DFT results

| Formula | Symmetry | Theory | Bulk modulus [GPa] |
|---|---|---|---|
| Cd$_2$SnS$_3$ | Immm, orthorhombic | DFT (PBEsol) | 73 |